Calculated properties

compound & symmetry & functional & result \\
\hline
KCsS & No. 216 & PBEsol+SOC & calculated E$_{gap}$ 1.91 eV \\
Cs2TeCl4Br2 & I4/mmm & r2SCAN+D3(BJ)-ATM & average volume per atom 33.4 A^3/atom \\